compound	case	functional	remark	principal ¹³⁹La hyperfine coupling of smallest magnitude [MHz]	¹³⁹La A-tensor principal component (intermediate in magnitude) [MHz]	largest-magnitude principal value of the ¹³⁹La hyperfine tensor [MHz]
hexagonal La$_2$O$_3$	titanium dopant on a lanthanum site, charge +2, spin 1/2, about Cs symmetry, nucleus: La with 7 O at 2.33 to 2.76 Å, 2.76 Å from the atom with the most spin, mean of 2 alike	hybrid DFT (HSE06)	the isotropic part lacks core polarization	-10.3	-12.2	-14.7
sapphire (Al$_2$O$_3$)	zinc dopant on an aluminum site adjacent to a lanthanum dopant on an aluminum site, charge 0, spin 1/2, about C1 symmetry, nucleus: La with 10 O at 2.14 to 3.00 Å, part of the defect, 4.12 Å from the atom with the most spin	hybrid DFT (HSE06)	the isotropic part lacks core polarization	12.5	13.0	138